Task: estimate the DFT-LDA result for zinc-blende cuprous bromide (remark: doubtful: the gap is so narrow that the bands may be crossed or inverted).
Answer: calculated band gap 0.04 eV
In the lab, it shows a band gap of 2.94 eV (298 K).

Task: estimate the DFT (PBEsol) result for the BaBiO2Br (100) surface [#107] (8.1 Å thick).
Answer: calculated band gap 2.07 eV

Task: estimate the HSE06@PBE result for the tetragonal magnesium dihydride (100) surface (11.3 Å thick).
Answer: calculated band gap 4.41 eV

Q: What does WC give for AgIn [C2/m]?
A: The calculated band gap is 0.00 eV.

Task: estimate the DFT (PBEsol) result for a (001) slab of IrCo (approx. thickness: 9 Å, orientation: {311} (parent cubic basis), substitution: Pt for outermost Ir).
Answer: calculated band gap 0.00 eV

Q: What does HSE06@PBE give for the tetragonal hafnium dioxide (100) surface (8.9 Å thick)?
A: The calculated band gap is 4.89 eV.
As measured, bulk HfO2 (amorphous) has a band gap of 5.7 eV (electron energy loss spectroscopy).

Q: What does DFT (PBEsol) give for the (10-10) surface of HgTe [P3221] (9.1 Å film)?
A: The calculated band gap is 0.00 eV.
In experiments on bulk HgTe (phase not stated), the band gap is 0.0 eV (zero-gap material).

Task: estimate the HSE06 hybrid DFT result for a free-standing 2D crystal of MnCrAl2O4Cl4 [#42] (number of layers: 2).
Answer: calculated band gap 1.82 eV